Calculated properties

crystal	symmetry	method	k_film(532 nm)	film RI at 532 nm
Ba3Si2B6O16	P-1	r2SCAN with the gap of HSE06, with independent particles	0.00	1.69
AgMg2GaSe4	Pmn21	r2SCAN with the gap of HSE06, with independent particles	0.00	2.52
LiBaAs	P-6m2	r2SCAN with the gap of HSE06, with independent particles	0.85	3.58
Ca3UN4	I4/mmm	r2SCAN with the gap of HSE06, with independent particles	0.00	2.73
sulvanite-type Cu3NbTe4	-	r2SCAN with the gap of HSE06, with independent particles	0.31	4.38
Ge(TeO3)2	P21/c	r2SCAN with the gap of HSE06, with independent particles	0.00	1.94
Cs2Mo3O10	C2/c	r2SCAN with the gap of HSE06, with independent particles	0.00	1.93
BaSr2Ti2O7	I4/mmm	r2SCAN with the gap of HSE06, with independent particles	0.00	2.23